When HfZr2TiO8 (space group Amm2) is calculated with r²SCAN (remark: doubtful: the cell and its end members may not have kept one structure), the energy of mixing from HfZr3O8 and HfTi3O8 in the Amm2 structure is 31.08 meV/atom.

When Pb on the Al site (Pb_Al) (site 2 of 2) in In2AlN3 (space group P3m1) (substituted fraction x = 1/6) is calculated with GGA-PBE (remark: doubtful: the moment doesn't fit the electron count, so bands are partly filled on this k-mesh), the net spin moment of the cell is 0.875 μB and the largest spin moment on one atom is 0.199 μB.

We ran GGA-PBEsol on Ga3Al3Sb5P (space group Cm) and found that its mean electron effective mass is 0.20 m_e.

When AgZn3 (11-20) (space group P-6m2) (slab thickness = 8.6 Å) is calculated with GGA-PBE, the surface energy is 0.78 J/m2.

We ran MS2 on Sr2HfZrO6 (space group C2/m) (remark: doubtful: it includes the strain energy of another functional's geometry) and found that its formation energy is -3.52 eV/atom.

We ran PBE+D3(BJ) on NbWMo2S8 (space group Pm) and found that its formation energy is -1.04 eV/atom.

When Al substituting for Si in SrSi2 (space group P4132) (1 in 16) is calculated with PBE+D3 (remark: doubtful: it includes the strain energy of another functional's geometry), the substitution energy is -0.04 eV.

We ran GGA-PBEsol on the (11-20) surface of NiAl3 (space group R-3m) (4.2 Å film) and found that its mean distance to the nearest neighbour is 2.502 Å, its distance between the film's outermost nuclei is 2.902 Å and its shortest distance between two atoms is 2.369 Å.